Calculated properties

Within LDA (VWN), hexagonal Cr-Al compound CrAl2 in P6/mmm, No. 191 (remark: doubtful) is found to have a ⟨v_F⟩ of 2.288 10⁵ m/s.